When thermal ALD of Co on Co(0001) from Co(EtCp)2, then chd (doses: 10 Pa for 2 s then 100 Pa for 10 s, with 5 s purges, chd: 1,3-cyclohexadiene) is calculated with a mean-field microkinetic model on r²SCAN+rVV10//rev-vdW-DF2 (worse than guessing on published processes) (remark: this model missed its lab check; the model has no sink for the precursor's carbon, so any that stays limits growth; saturation is unsure, as dense layers rebuild the surface; self-limited growth, with solid C favoured), the net GPC (Co, 100 °C) is 0.94 atoms/nm², the net GPC (Co, 300 °C) is 0.87 atoms/nm² and the net GPC (Co, 400 °C) is 0.52 atoms/nm². When thermal ALD of CoSi2 on Co/Si-terminated CoSi2(110) from Co(iPr-amd)2, then SiH4, then H2 (doses: 10 Pa for 2 s then 100 Pa for 10 s then 100 Pa for 10 s, with 5 s purges, iPr-amd: N,N'-diisopropylacetamidinate) is calculated with a mean-field microkinetic model on rev-vdW-DF2 (worse than guessing on published processes) (remark: this model missed its lab check; the precursor already loosens a ligand as it lands; the model has no sink for the precursor's carbon, so any that stays limits growth; no growth of CoSi2, with solid Si3N4 favoured; that may be false, as this functional puts deposition too far uphill), the net GPC (Co, 200 °C) is 0.00 atoms/nm², the net GPC (Si, 200 °C) is 0.00 atoms/nm², the net GPC (Co, 300 °C) is 0.00 atoms/nm² and the net GPC (Si, 300 °C) is 0.0065 atoms/nm². When thermal ALD of CoAl on Al/Co-terminated CoAl(110) from Co(iPr-amd)2, then AlH3(N(CH3)3) (doses: 10 Pa for 2 s then 100 Pa for 10 s, with 5 s purges, iPr-amd: N,N'-diisopropylacetamidinate) is calculated with a mean-field microkinetic model on optB88-vdW//rev-vdW-DF2 (worse than guessing on published processes) (remark: this model missed its lab check; the precursor already loosens a ligand as it lands; the model has no sink for the precursor's carbon, so any that stays limits growth; the cycles deposit an excess of the co-reactant's metal, with solid AlN favoured; the co-reactant alone keeps depositing its own metal), the net GPC (Co, 100 °C) is 0.00 atoms/nm², the net GPC (Al, 200 °C) is 220000 atoms/nm² and the net GPC (Co, 200 °C) is 0.0083 atoms/nm².